Crystal & System & Method & Remark & Result \\
\hline
B1 lead(II) sulfide & interstitial Ta & HSE06 + a hydrogenic model with r2SCAN's band mass & a lower state may be missing; spin-orbit coupling matters here, and is left out; less sure for a partly filled d or f shell; this method missed its lab check & (0/+) CTL above the VBM 0.80 eV; (0/+) CTL below the CBM 0.00 eV \\
CH$_{3}$C(CH$_{2}$)CH$_{3}$ adsorbate on Ru(10$\bar{1}$5) & - & detailed balance with unit sticking on r2SCAN+rVV10//rev-vdW-DF2 & the same calculation in rev-vdW-DF2 missed its lab check on binding energies & base-10 logarithm of the desorption rate constant in s⁻¹ at 200 °C -5.1; base-10 logarithm of the desorption rate constant in s⁻¹ at 300 °C -1.2; base-10 logarithm of the desorption rate constant in s⁻¹ at 400 °C 1.4 \\
the gas-phase reaction MnF → Mn + F & - & r2SCAN-D4//PBE0-D3(BJ) & - & DH_298 (bond dissociation enthalpy) 502.6 kJ/mol \\
amorphous Al$_{2}$O$_{3}$ film surface with an areal OH density of 7.2/nm² & reaction O-H* + MoOF4 → O-MoOF3* + HF at a full inhibitor layer of acetic acid (bound by AcOH + OH* → C2H3O2* + H2O; 5.4 per nm²), cell footprint 1.11 nm², gas pressure set to 10 Pa & transition-state theory on r2SCAN+rVV10 & not checked against measurements; an unconfirmed saddle; one patch of a glass that a learned potential made; other bonds change too; the reference layer relaxed to a lower form; the slab has a lower form; with estimated vibrations & log10 of the attempt frequency for reaction from the adsorbed state in s⁻¹ at 400 °C 13.2 \\
am-SiO$_{2}$ with a surface OH concentration of 4.1 per nm² & Ta atom (bonded to 5 F, and to O of the surface) of intact adsorbed TaF5, coverage = 0.69/nm2 & HSE06 ΔSCF on r2SCAN+rVV10 geometries & its lab check passed, but had no case like this; one small patch, and a learned potential made the glass; the surface is metastable, as it has a lower form; its calibration, in a metal, may not carry over; less sure for a transition metal in a compound & Ta 4f7/2 core-level binding energy (CLBE, from the surface's pre-adsorption vacuum level, aligned to one measured peak) 34.74 eV \\
free-standing Janus MoSSe ML (2H) containing Mo at one S site & - & r2SCAN+rVV10+SOC & such values missed their lab check & (0/+) CTL above the VBM 0.35 eV; (0/+) CTL below the CBM 1.25 eV; absolute (+1/0) transition level (vacuum level = 0) -5.47 eV; (−/0) CTL above the VBM 1.26 eV; (−/0) CTL below the CBM 0.33 eV; absolute (0/-1) transition level (vacuum level = 0) -4.55 eV \\
reaction Al(CH3CH(CH2)CH3)2(dmap)* → Al(CH3CH(CH2)CH3)2* + dmap* on Al-terminated θ-CuAl2(001) & dmap: 1-dimethylamino-2-propoxide & rev-vdW-DF2 & this method puts whole depositions too far uphill & reaction energy with each species adsorbed separately 0.03 eV \\
MeCHO adsorbed on 4H-SiC(0001), with one OH on each top Si atom & associative (non-dissociative) adsorption at 1.02 nm⁻² & r2SCAN+rVV10 & an idealized termination & closest H···O hydrogen-bonding contact, surface O-H as donor 1.75 Å; maximum change in C–O bond length upon adsorption 0.011 Å; maximum change in C–H bond length upon adsorption -0.009 Å; maximum change in C–C bond length upon adsorption -0.007 Å \\
oxygen interstitial (O_i) in amorphous In-Zn oxide with In:Zn = 2:1 & at a site where it rests at charge 0 as a peroxide ion, with O bonded to Zn at 2.03 Å, In at 2.18 Å, Zn at 2.44 Å, and O bonded to Zn at 2.09 Å, In at 2.28 Å, In at 2.56 Å, Fermi level at the conduction band minimum, against ½O2 & HSE06 (relaxed in HSE06) & a learned potential made the glass; not checked against measurements, and a related check on crystals missed; one site in one model & defect formation energy, q = 0 0.64 eV; defect formation energy, q = -1 0.69 eV; defect formation energy, q = -2 -0.11 eV \\
a-In–Ga–Zn–O with cation ratio In:Ga:Zn = 1:1:2 & O atom (neighbours Ga at 1.86 Å (which has 4 O), Zn at 2.04 Å (4 O), In at 2.13 Å (4 O), In at 2.46 Å (6 O); 2.4 Å from the defect) at an O vacancy holding one H (charge +1; as H on metal; the missing O was bonded to 1 In, 1 Ga and 2 Zn; nearest metals Zn at 2.0 Å, Zn at 2.0 Å, In at 2.2 Å, Ga at 2.5 Å and Zn at 3.4 Å) & r2SCAN meta-GGA & such values missed their lab check; a learned potential made the glass & nuclear quadrupole coupling constant C_Q of ¹⁷O 4.08 MHz; quadrupole asymmetry parameter η 0.15 \\
atomic H adsorbed on Al/Ni-terminated NiAl(110) precovered with 1.8 Ni(Cp) per nm² & supercell area of 1.64 nm² & RPBE//rev-vdW-DF2 & the same calculation in rev-vdW-DF2 missed its lab check on clean surfaces & formation energy relative to H$_{2}$(g) -0.25 eV \\
fragmentation of cyclo[C(CH$_{2}$CH$_{3}$)(SiI)CHCHCHCH] into ethylcyclopentadienyl and SiI (all species adsorbed) on the Ru/Si-terminated (110) plane of RuSi in its CsCl-type phase & - & harmonic transition-state theory on r2SCAN+rVV10//rev-vdW-DF2 & the same calculation in rev-vdW-DF2 missed its lab check on barriers & decadic logarithm of the forward rate coefficient in s⁻¹ at 200 °C 6.2; decadic logarithm of the forward rate coefficient in s⁻¹ at 300 °C 7.5; decadic logarithm of the forward rate coefficient in s⁻¹ at 400 °C 8.4; 300 °C reverse rate constant per site at unit coverages, log10(k/s⁻¹) 7.5 \\
the gas-phase reaction [GeI2]2 → 2 GeI2 & - & a collision-limit estimate on PBE0-D3(BJ) & not checked against measurements & log10 of the upper limit to the high-pressure-limit rate constant (s⁻¹) at 200 °C 7.7; log10 of the upper limit to the high-pressure-limit rate constant (s⁻¹) at 300 °C 9.7; log10 of the upper limit to the high-pressure-limit rate constant (s⁻¹) at 400 °C 11.1 \\
a-InGaZnO$_{4}$ (low density, 5.53 g/cc) & Ga atom (bonded to 4 O; 3.68 Å from the defect) at interstitial H (charge -1; as H on metal; nearest metals In at 1.8 Å, In at 2.0 Å, In at 3.3 Å, Zn at 3.4 Å and Ga at 3.4 Å) & HSE06 on r2SCAN geometries & such values missed their lab check; a learned potential made the glass; usually not the lowest form at this charge & C_Q(⁷¹Ga) 12.8 MHz \\
bare Mo(110) & reaction GaMe3 → GaMe2* + Me* (GaMe3 = trimethylgallium), 1.12 nm² cell, gas at 10 Pa & transition-state theory on r2SCAN+rVV10 & this method missed its lab check on sticking probabilities; a lower, reacted state exists; an upper limit; no saddle was found & log10 of the net turnover frequency in s⁻¹ at 150 °C, neglecting competing reactions 4.4; log10 of the net turnover frequency in s⁻¹ at 250 °C, neglecting competing reactions 4.3; log10 of the net turnover frequency in s⁻¹ at 350 °C, neglecting competing reactions 4.3; log10 of the net turnover frequency in s⁻¹ at 450 °C, neglecting competing reactions 4.3 \\
amorphous HfO$_{2}$ film surface with an areal OH density of 6.7/nm² & inhibitor layer of acetic acid (bound by AcOH + OH* → C2H3O2* + H2O), surface cell area 1.19 nm² & rev-vdW-DF2//r2SCAN+rVV10 & r2SCAN+rVV10 missed its lab check on layers' densities and losses; one patch of a glass that a learned potential made & differential reaction energy per molecule between coverages of 5 and 5.9 nm⁻² 0.12 eV; differential reaction energy per molecule between coverages of 5.9 and 6.7 nm⁻² 0.23 eV \\